DFT results

r2SCAN run on Cu3 Ga1 I2 Te2 (P-4m2, #115) finished: shear modulus of elasticity = 21 GPa, E-modulus = 55 GPa